First-principles data

We ran B3LYP-D4/C-PCM on the second intermediate in the aqueous cleavage of the Sc-O bond of ScF2(H2O)-OSc(OH)2(H2O) (a cluster model of Sc2O3) by F⁻ (3 further explicit waters, etchant at 1 mol/L, a path on which the metal first binds the new group; at this point: with the bond whole and a new group other than water on the metal) and found that its internuclear distance of the scissile Sc–O bond to the leaving group is 2.368 Å.